Computed values

Crystal; Symmetry; Theory; Remark; Volume [Å³ per atom]
ZnCdH4F8; F222, #22; r2SCAN; -; 9.4
β-oxygen; R-3m, #166; r2SCAN+D3(BJ); doubtful; 17.4